First-principles data

monoclinic (P21/c) ZrO2 with Si on 6.25% of the cation sites, clamped to the polar phase's (111) plane at +2% biaxial strain, in its own lowest orientation, one quasi-random Zr30Si2O64 cell / DFT (r2SCAN) (remark: not checked against measurements) / average low-frequency dielectric constant at constant strain: 21.0 / ε$_⊥$ at constant strain (long axis ≈55°, twofold axis ≈55° to the film normal, normal within the obtuse monoclinic angle): 21.5 / average ion-clamped dielectric constant ε$_∞$: 4.88 / minimum principal value of the static relative permittivity tensor at fixed strain: 17.3 / intermediate principal static dielectric constant (strain-clamped): 22.4 / highest principal static k value at fixed strain: 23.4